First-principles data

At the HSE12 level, the (010) surface of AgZnGaTe3 (Cm) (8.7 Å film) (remark: doubtful: it includes the strain energy of another functional's geometry) shows a specific surface energy of 0.22 J m⁻². At the LDA level, a (110)-oriented surface of intermetallic Ba3Mg2Zn (P4/mmm) (slab thickness = 11.6 Å) shows a work function φ of 1.19 eV. At the r2SCAN level, CsRbTlCl5 (Imm2) shows a V/N of 35.7 A^3/atom. According to r2SCAN, a (110)-oriented surface of intermetallic HfPdAgAl (F-43m) (slab thickness = 9.1 Å) has a specific surface energy of 1.48 J m⁻². According to r2SCAN, Cd substituting for In in Hf6PdIn2 (P-62m) (1 in 6) has a substitution energy of 0.85 eV. According to HSE06, Pb6S2Te3Se (C2) has a mean interatomic distance between selenium and its 6 nearest neighbouring atoms of 3.111 Å and a mean interatomic distance between tellurium and its 6 nearest neighbouring atoms of 3.219 Å. At the LDA level, a substitutional Hg impurity at the Au site in intermetallic Hf4Pt3Au (Pm) (1 in every 4 substituted) (remark: doubtful: it includes the strain energy of another functional's geometry) shows a substitution energy of 1.00 eV. At the r2SCAN level, the neutral Al vacancy in intermetallic NbVAl2 (P4/mmm) (32-site supercell, all Δμ = 0 relative to the elemental phases) shows a formation energy of 2.93 eV. According to HSE06, intermetallic Nb2RuIr3 (P2/m) has an electronic DOS in a window of about ±0.4 eV centered on the Fermi energy of 0.326 states/eV per atom. At the HISS level, Mg5PdZn2 (Fmmm) shows an electronic DOS in a window of about ±0.4 eV centered on the Fermi energy of 0.254 states/eV per atom. At the r2SCAN level, intermetallic IrCo (P-6m2) shows an a of 2.666 Å, a lattice parameter c of 4.187 Å, a calculated density of 16.18 g cm⁻³, an average nearest-neighbor distance of 2.598 Å and a shortest nearest-neighbor distance of 2.598 Å. According to PBEsol, the (001) surface of BaMgO2 (Pnma) (12.0 Å film) has an E_vac − E_CBM of 1.94 eV. According to PBEsol, intermetallic Au5Ag2Cu (I4/mmm) has an enthalpy of formation of -0.04 eV/atom. At the HISS level, a substitutional Zn impurity at the Na site in NaLaTl2I6 (sodium lanthanum thallium iodide) (R3) (1 in every 4 substituted) shows a calculated largest spacing between adjacent energy levels near the Fermi level of 1.722 eV, a calculated E_LUMO − E_HOMO of 1.379 eV, a net magnetic moment of the simulation cell (spin only) of 1 μB and a maximum local spin moment of 0.318 μB. At the r2SCAN+SOC level, a (110)-oriented surface of intermetallic HfIrSn (F-43m) (slab thickness = 11.1 Å) shows a calculated band gap Eg of 0.00 eV. According to PBEsol+DMFT, CaLa2CoO6 (R-3) has a largest lasting magnetic moment of any d shell in the paramagnetic regime of 1.005 μB and a maximum short-time (τ = 0) d-shell moment of 1.542 μB.